Formula; System; Functional; Remark; ⁷¹Ga quadrupolar coupling constant C_Q [MHz]
non-crystalline InGaZnO4 formed by cooling at 3 kelvin per picosecond; "Ga atom (bonded to 5 O; 3.41 Å from the defect) at an O vacancy holding two H (charge 0; as two H on metals; the missing O was bonded to 1 In, 1 Ga and 1 Zn; nearest metals Zn at 2.1 Å, In at 2.1 Å, Zn at 2.7 Å, Ga at 3.0 Å and Ga at 3.1 Å)"; LAK on r²SCAN geometries; "such values missed their lab check; a learned potential made the glass"; 14.5